Calculated properties

Task: estimate the PBEsol ΔSCF on r2SCAN+rVV10 geometries result for an O atom (in C10H14IrO4; bonded to C and Ir, and to Hf of the surface) of the adsorbed product of the step O-H* + Ir(acac)3 → O-Ir(acac)2* + Hacac on hydroxylated m-HfO₂(1̄11) with terminal and bridging OH coverages of 2.3 and 2.3 nm⁻² (coverage 0.76 × 10¹⁴ cm⁻²) (remark: its lab check passed, but had no case like this; the product may have lower forms).
Answer: core-level O 1s binding energy (from the vacuum level of the adsorbate-free surface, calibrated to one measured line) 537.77 eV and core-level O 1s binding-energy shift (relative to the substrate's own line) 2.43 eV